Calculated properties

Calculations on a freestanding (100) thin film (t = 0.67 nm) of tantalum(IV) carbide (#225) (thickness of 3 atomic planes) with RPBE on rescaled r2SCAN geometries yield a density of states at the Fermi level of 0.315 states/(eV atom).
Calculations on a Ru atom (bonded to 4 O) of intact adsorbed RuO4 on clean InP(110) surface (at a coverage of 0.68/nm²) with HSE06 ΔSCF on r2SCAN+rVV10 geometries (remark: not checked against measurements; partly dissociated, with a bond stretched by over 18%; at best metastable, as a reacted form is lower; less sure, as electrons probably drifted into a level that the hole pulls down; less sure for a transition metal in a compound) yield a Ru 3d5/2 core-level shift with respect to Ru bound to 4 O atoms in gaseous RuO4 of -8.80 eV.
Calculations on a pair made of an Al substitutional on Zr and a Ga substitutional on Hf (Al_{Zr}–Ga_{Hf}) in hafnium zirconate (#7) (polar orthorhombic phase, Hf and Zr in alternate (001) planes, charge -1, spin 1/2, about C1 symmetry, nucleus: O with 1 Al at 1.95 Å and 1 Zr at 2.42 Å, with the most spin) with r2SCAN on HSE06 geometries (remark: this charge is never the stable one; in a test radical the isotropic part was over 25% off the all-electron value) yield a ¹⁷O A_iso of -102 MHz and a ¹⁷O anisotropic HFCC A_aniso (A∥ = A_iso + 2A_aniso) of -122 MHz.
Calculations on the CH2CHCH2* → CH2CCH2* + H* step on Ni-terminated δ-Ni2Si(100), indexed with b < a < c, at an Cl precoverage of 1.9 nm⁻² (surface cell area 1.05 nm²) with r2SCAN+rVV10//rev-vdW-DF2 (remark: not checked against measurements; the layer rearranges into a higher form than its reference, and a lower one may exist) yield a reaction energy E_rxn, non-interacting separate adsorbates of 0.99 eV.
With harmonic transition-state theory on r2SCAN+rVV10//rev-vdW-DF2, we obtain for the reaction Rh(MeCp)* + H* → Rh* + MeCpH* on Rh(100) (MeCpH: 1-methylcyclopentadiene) (remark: the same calculation in rev-vdW-DF2 missed its lab check on barriers; a ligand is bound by another atom than usual; an adsorbate's ring lies on the surface, and has nearly left its metal; the saddle is only one stage's, and another may be higher; the barrier may be far too high, as the path may not begin at the reactant's lowest pose; DFT didn't follow the whole path) a log10 of the forward reaction rate per site in s⁻¹ at unit coverages and 200 °C of -3.8, a log10 of the forward reaction rate per site in s⁻¹ at unit coverages and 300 °C of -0.9 and a log10 of the forward reaction rate per site in s⁻¹ at unit coverages and 400 °C of 1.2.
Calculations on sulfur on the carbon site at the undissociated screw dislocation in carborundum (#216) (Burgers vector 1/2⟨110⟩, line along ⟨110⟩, core structure: glide set, reconstructed with a double period, one defect per 12.3 Å of line) with HSE06 on r2SCAN geometries (remark: the same calculation in r2SCAN missed its lab check in Si) yield a dislocation binding energy for a Fermi level 0.49 eV above the valence band maximum, positive if attractive of 0.86 eV and a dislocation binding energy for a Fermi level 2.23 eV above the valence band maximum, positive if attractive of 1.92 eV.
With PBEsol on r2SCAN+rVV10 geometries, we obtain for (001)-oriented polar orthorhombic Hf0.5Zr0.5O2 (space group Pca2_1) between short-circuited (110)-oriented molybdenum electrodes (8 cation planes thick, ordered alloy, bcc Mo strained to fit the film, single domain, polarization counted from cubic fluorite, with Ge in place of all the outermost cations at its top interface, at the bottom electrode) (remark: the same calculation in r2SCAN+rVV10 missed its lab check; an interface reacted; includes any change in the interface's bonding) a Φ_n(P away from electrode) − Φ_n(P toward electrode) of 0.05 eV.
Calculations on solid Al2Mg(acac)4(OiPr)4 (molecular crystal, space group Ccce, 2 formula units per primitive cell) with r2SCAN-D4//rev-vdW-DF2 (remark: the same calculation in rev-vdW-DF2 missed its lab check on differences between like compounds) yield a ΔE_sub (static, no vibrations) of 169.0 kJ mol⁻¹, a latent heat of sublimation at 298 K of 166.6 kJ mol⁻¹ and a dispersion component (D4) of the static energy of sublimation of 126.0 kJ mol⁻¹.
With DFT (r2SCAN), we obtain for InAlP2 (P-4m2) with Sn on 6.25% of the In sites (6.8×10²⁰ cm⁻³) (ordered alloy, periodic array of neutral dopants, at the undoped r2SCAN lattice, site symmetry -42m) (remark: not checked against measurements) a mean nearest-neighbour distance of tin of 2.578 Å, a Sn off-centering distance of 0.00 Å, a net magnetic moment per dopant of 0.62 μ_B and an average distance from the original host atom to its nearest neighbors before substitution of 2.538 Å.
With PBEsol on HSE06 geometries, we obtain for interstitial H (charge -1; 0.3 Å into the Al0.25Ga0.75N from the interface at the N face (000-1) of GaN; nearest its centre are H at 0.0 Å, Al at 1.8 Å and Ga at 1.8 Å) in a stack of epitaxial Al0.25Ga0.75N constrained to the in-plane lattice of its GaN(0001) substrate (remark: atoms' shifts narrowly missed their lab check; one small model of the interface; the alloy is an ordered stand-in) a defect-induced initial-state Ga 2p core-level shift for one atom 2.7 Å from the defect center of -0.31 eV, a defect-induced initial-state Ga 2p binding-energy shift averaged over 2 atoms 3.7 Å from the defect center of -0.42 eV, a defect-induced initial-state Ga 2p core-level shift for one atom 3.8 Å from the defect center of -0.42 eV and a defect-induced initial-state Al 2p core-level shift for one atom 3.8 Å from the defect center of -0.42 eV.
Calculations on an Al atom (in AlCl2; bonded to 2 Cl, and to 2 Al of the surface) of the adsorbed product of the step AlCl3 → AlCl2* + Cl* on bare Al(111) (coverage 0.91 per nm²) with r2SCAN ΔSCF on r2SCAN+rVV10 geometries (remark: not checked against measurements; the product may have lower forms) yield an E_B(Al 2p3/2) + Φ(adsorbate-free surface) − E_B(Al 2p3/2 of Al bonded to 3 Cl in gas-phase AlCl3) of -5.15 eV, an aluminum 2p3/2 chemical shift (initial-state part, relative to aluminum bonded to 3 Cl in AlCl3 vapour, after adding the work function of the surface without adsorbates) of -1.57 eV and a final-state (FS) term of the Al 2p3/2 CLS (ref. Al bound to 3 Cl in AlCl3 gas, adsorbate-free surface WF added) of -3.58 eV.
Calculations on wurtzite ZnO:Zr with 4.17% cation-site substitution and 4.17% of cation sites vacant for charge compensation (fully relaxed Zn44Zr2O48 supercell, one special quasi-random structure) with DFT (PBEsol) (remark: the same calculation in r2SCAN+rVV10 missed its lab check; the gap is narrow, which makes responses unsure) yield an ε_∞ perpendicular to c of 4.99 and a high-frequency relative permittivity ε_∞ along c of 5.06.